When TaLu2LaO7 [Cmcm, No. 63] (under biaxial strain of -0.75% in the (001) plane) is calculated with HSE06, the theoretical band gap is 5.1 eV.

We ran TM on Sc4TaCd5 [P4/mmm] (remark: doubtful: the cell isn't fully relaxed) and found that its theoretical band gap is 0.0 eV.

We ran TASK on CrIBr2 [C2] (spins ferromagnetic) and found that its theoretical band gap is 1.2 eV.

We ran HSE06 on MnNbSe5 [P2_1/m, No. 11] (remark: not the ground state) and found that its theoretical band gap is 0.0 eV.